Computed values

Crystal, Symmetry, Theory, Average distance d_avg from Ge to the 10 nearest atoms [Å], Average distance d_avg from Al to the 10 nearest atoms [Å]
Ti4AlSi4Ge3, C2, r²SCAN, 2.732, 2.728